Simulation summary

LaY2InO (P4/mmm, No. 123), point defect O_{i} (q = 0), 30-atom supercell, elemental reference states
functional: DFT (PBEsol)
defect formation energy: -4.37 eV

YNi2Ga (P63/mmc, No. 194), point defect C_{i} (q = 0), 32-atom supercell, elemental reference states
functional: WC
remark: doubtful: it includes the strain energy of another functional's geometry
defect formation energy: 0.64 eV

Nb3Mo3SnGe (R3, No. 146), point defect N_{i} (q = 0), 32-atom supercell, elemental reference states
functional: PET-MAD-S 1.6 (machine-learned potential)
defect formation energy: 0.77 eV

Cd3Zn3S4Te2 (P3m1, No. 156), point defect v_{Te} (q = 0) (site 2 of 2), 36-atom supercell, elemental reference states
functional: PET-OMAD-S (machine-learned potential)
defect formation energy: 2.90 eV

Ti6AlAs2 (P31m, No. 157), point defect Al_{As} (q = 0), 27-atom supercell, elemental reference states
functional: optB88-vdW
remark: doubtful: it includes the strain energy of another functional's geometry
defect formation energy: 2.14 eV

ordered Cr2In0.5Al0.5C (P-6m2, No. 187), point defect Cr_{In} (q = 0), 32-atom supercell, elemental reference states
functional: HSE06 hybrid DFT
remark: doubtful: it includes the strain energy of another functional's geometry
defect formation energy: -5.65 eV

MgY4Ga3 (P4/mmm, No. 123), point defect v_{Ga} (q = 0) (site 2 of 3), 32-atom supercell, elemental reference states
functional: DFT-LDA
remark: doubtful: it includes the strain energy of another functional's geometry
defect formation energy: 2.64 eV

W4Mo2C3 (Cm, No. 8), point defect Mo_{W} (q = 0) (site 3 of 3), 27-atom supercell, elemental reference states
functional: DFT (PBEsol)
defect formation energy: -0.14 eV

Sr2Au3Al4Sb (P-4m2, No. 115), point defect v_{Au} (q = 0) (4-fold site), 30-atom supercell, elemental reference states
functional: DFT (PBEsol)
remark: doubtful
defect formation energy: 1.03 eV

Sr2Ca2Zn3 (R-3m, No. 166), point defect Ca_{i} (q = 0), 28-atom supercell, elemental reference states
functional: vdW-DF-C09
remark: doubtful: it includes the strain energy of another functional's geometry
defect formation energy: -0.67 eV

YSc2In3N6 (Cm, No. 8), point defect v_{Sc} (q = 0) (site 1 of 2), 24-atom supercell, elemental reference states
functional: WC
remark: doubtful: it includes the strain energy of another functional's geometry
defect formation energy: 9.33 eV

ordered Mg0.25Cd0.25Zn0.5Te (I-4, No. 82), point defect Cd_{Zn} (q = 0) (site 1 of 2), 40-atom supercell, elemental reference states
functional: r2SCAN+rVV10
defect formation energy: 0.06 eV

ZrCr2Al4 (I4/mmm, No. 139), point defect Zr_{Al} (q = 0), 28-atom supercell, elemental reference states
functional: PET-OMat-S (machine-learned potential)
defect formation energy: 1.67 eV

Y8As4P3S (R-3m), neutral Y vacancy (next to 3 As, 2 P and 1 S), 32-atom cell, from the pure elements
functional: PET-OMAD-S (machine-learned potential)
defect formation energy: 5.35 eV

Ti2WAl (P4/mmm), neutral W-on-Ti antisite, 32-atom cell, from the pure elements
functional: MS-PBEl
remark: doubtful: it includes the strain energy of another functional's geometry
defect formation energy: 0.50 eV

Rb2KAg3Sb2 (R-3m, No. 166), point defect K_{Ag} (q = 0), 32-atom supercell, elemental reference states
functional: DFT-LDA
defect formation energy: 0.27 eV